According to rev-vdW-DF2, the sublimation 1/2 Zn2(S2CNEt2)2(Et)2(s) → ZnC7H15NS2(g) (molecular crystal, SG P21/c, 2 f.u./primitive cell) (remark: this method missed its lab check on differences between like compounds; probably too high, as the crystal has no thermal expansion or disorder) has a Δ_subS at 298 K and 1 bar of 237 J/(mol K).
According to rev-vdW-DF2, solid Ti(C5H5)2Cl2 (molecular crystal, space group P-1, 4 formula units per primitive cell, hypothetical packing copied from the Zr analogue) (remark: this method missed its lab check on differences between like compounds; probably too high, as the crystal has no thermal expansion or disorder) has a Δ_subS at 298 K and 1 bar of 201 J/(mol K).
According to rev-vdW-DF2, solid BCl3 (molecular crystal, space group P63/m, 2 formula units per primitive cell) (remark: this method missed its lab check on differences between like compounds; probably too high, as the crystal has no thermal expansion or disorder) has a Δ_subS at 298 K and 1 bar of 148 J/(mol K).
According to rev-vdW-DF2, solid SbI3 (molecular crystal, space group R-3, 2 formula units per primitive cell) (remark: this method missed its lab check on differences between like compounds; probably too high, as the crystal has no thermal expansion or disorder; the crystal's bond lengths may be wrong, to judge by measurements) has a Δ_subS at 298 K and 1 bar of 186 J/(mol K).
At the rev-vdW-DF2 level, Nb₂I₁₀ sublimation to NbI₅ vapor (per 1/2 mol of Nb₂I₁₀) (molecular crystal, space group P1̄, Z = 1 in the primitive cell) (remark: this method missed its lab check on differences between like compounds; probably too high, as the crystal has no thermal expansion or disorder; the crystal's vibrations may need more k-points) shows a Δ_subS at 298 K and 1 bar of 201 J/(mol K).
At the rev-vdW-DF2 level, solid Pb(Me)4 (molecular crystal, space group Pa-3, 8 formula units per primitive cell) (remark: this method missed its lab check on differences between like compounds; probably too high, as the crystal has no thermal expansion or disorder; the crystal has an imaginary mode) shows a Δ_subS at 298 K and 1 bar of 176 J/(mol K).
At the rev-vdW-DF2 level, the sublimation reaction 2 CdCl₂(s) → Cd₂Cl₄(g) (layered structure, space group R-3m, 1 formula unit per primitive cell) (remark: this method missed its lab check on differences between like compounds; probably too high, as the crystal has no thermal expansion or disorder) shows a Δ_subS at 298 K and 1 bar of 232 J/(mol K).
At the rev-vdW-DF2 level, solid Ga(Me)3 (molecular crystal, SG C2/c, 8 f.u./primitive cell) (remark: this method missed its lab check on differences between like compounds; probably too high, as the crystal has no thermal expansion or disorder; a very soft mode may overstate the entropy and pressure) shows a Δ_subS at 298 K and 1 bar of 171 J/(mol K).
At the rev-vdW-DF2 level, the sublimation 1/2 Zn2(C8H18NO)2(Et)2(s) → ZnC10H23NO(g) (C8H18NO has SMILES CC(CN(C)C)C(C)(C)[O-]) (molecular crystal, SG P21/c, 2 f.u./primitive cell) (remark: this method missed its lab check on differences between like compounds; probably too high, as the crystal has no thermal expansion or disorder) shows a Δ_subS at 298 K and 1 bar of 234 J/(mol K).
At the rev-vdW-DF2 level, solid Mo(C4H6F3O)4O (C4H6F3O has SMILES CC(C)([O-])C(F)(F)F) (molecular crystal, space group P-1, hypothetical packing copied from the W analogue) (remark: this method missed its lab check on differences between like compounds; probably too high, as the crystal has no thermal expansion or disorder; a very soft mode may overstate the entropy and pressure) shows a Δ_subS at 298 K and 1 bar of 243 J/(mol K).